Calculated properties

[DFT-PBEsol] zirconium vanadium carbide ZrVC₂ (P4/mmm), (110) surface, film thickness 4.4 Å: surface energy = 1.5 J m⁻²
[DFT-r2SCAN] B2 nickel monoaluminide (Pm-3m), (110) surface, film thickness 12.3 Å (remark: doubtful: it includes the strain energy of another functional's geometry): surface energy = 1.8 J m⁻²
[MACE-MPA-0 (machine-learned potential)] C11b FeAl₂, (100) surface, film thickness 8.9 Å: surface energy = 2.0 J m⁻²
[PET-OMat-S (machine-learned potential)] nickel(II) sulfide (P4₂/mmc), (101) surface, film thickness 14.2 Å: surface energy = 0.7 J m⁻²